[r2SCAN meta-GGA] Fe2AlSi3 in P4/nmm, (001) surface (remark: on (001), with the saddle 0.14 eV below the gas): r²SCAN barrier height E_b for dissociative chemisorption of gaseous H2 = 0.00 eV